Simulation summary

[RPBE//rev-vdW-DF2] H transfer from adsorbed H2O to adsorbed acac, giving Hacac* + OH*, on Mo(110), Hacac: acetylacetone (enol), acac: acetylacetonate (remark: not checked against measurements): reaction energy E_rxn, non-interacting separate adsorbates = 0.09 eV
[optB88-vdW//r2SCAN+rVV10] clean Co(0001), reaction C6H6N* + H2O → aniline + OH* at a full inhibitor layer of aniline (bound by aniline → C6H6N* + ½ H2; 2.0 per nm²), A = 1.47 nm² per cell (remark: r2SCAN+rVV10 missed its lab check on layers' densities and losses; the reference surface isn't in its lowest form): ΔE, separated reactants → adsorbed products = -0.79 eV, reaction energy from the separated reactants to the separated products = 0.44 eV, desorption energy E_des of the gas-phase product = 1.23 eV